Simulation summary

Task: estimate the rev-vdW-DF2 result for AlHI2 adsorbed on the Cu(111) surface.
Answer: nearest surface Cu distance from adsorbate Al 2.49 angstrom, nearest surface Cu distance from adsorbate I 2.75 angstrom, r(Al–H) within the adsorbate 1.59 angstrom and max. Al-I bond length (adsorbate) 2.97 angstrom